Simulation summary

Formula & Symmetry & Theory & Atomic volume [Å³ per atom] \\
\hline
AuPb4 & Ccce & MACE-MPA-0 (machine-learned potential) & 30.2 \\